At the r2SCAN level, the 7 non-hydroxyl O atoms (those within 4 Å of the defect) at interstitial H (charge -1; as a hydroxyl; nearest metals Zn at 2.5 Å, Zn at 2.5 Å, Zn at 2.7 Å, Zn at 3.2 Å and Zn at 3.6 Å) in underdense amorphous InGaZnO4 of density 5.53 g/cm³ (remark: not checked against measurements; a learned potential made the glass; it may ionize in a larger cell; metals trap two of the electrons, and in HSE06 such forms are almost never as stable as charge +1; includes a lasting rearrangement of the glass; without the cell's charged background, about 0.2 eV higher per unit of positive charge) shows a mean initial-state O 1s binding-energy shift (relative to the same atoms without the defect) of -0.12 eV. According to r2SCAN, the 11 O atoms (those within 4 Å of the defect) at an O vacancy (charge +2; the missing O was bonded to 1 Ga and 3 Zn; nearest metals Ga at 2.1 Å, Zn at 2.2 Å, Zn at 2.4 Å, Zn at 3.1 Å and Zn at 3.1 Å) in non-crystalline Ga-Zn oxide of metal composition Ga:Zn = 1:2 (remark: not checked against measurements; a learned potential made the glass; without the cell's charged background, about 0.2 eV higher per unit of positive charge) has a mean initial-state O 1s binding-energy shift (relative to the same atoms without the defect) of 0.26 eV. According to r2SCAN, the 12 non-hydroxyl O atoms (those within 4 Å of the defect) at interstitial H (charge +1; as a hydroxyl; nearest metals Ga at 2.4 Å, In at 2.5 Å, Zn at 2.6 Å, In at 2.6 Å and Zn at 3.0 Å) in amorphous In-Ga-Zn oxide (In:Ga:Zn = 2:1:1) (remark: not checked against measurements; a learned potential made the glass; without the cell's charged background, about 0.2 eV higher per unit of positive charge) has a mean initial-state O 1s binding-energy shift (relative to the same atoms without the defect) of -0.05 eV. According to r2SCAN, the 12 O atoms (those within 4 Å of the defect) at an O vacancy holding one H (charge +1; as H on metal; the missing O was bonded to 1 In, 1 Ga and 2 Zn; nearest metals Ga at 1.7 Å, Zn at 2.1 Å, In at 2.5 Å, Zn at 2.8 Å and Zn at 3.5 Å) in amorphous In-Ga-Zn oxide (In:Ga:Zn = 4:2:3) (remark: not checked against measurements; a learned potential made the glass; without the cell's charged background, about 0.2 eV higher per unit of positive charge) has a mean initial-state O 1s binding-energy shift (relative to the same atoms without the defect) of 0.11 eV.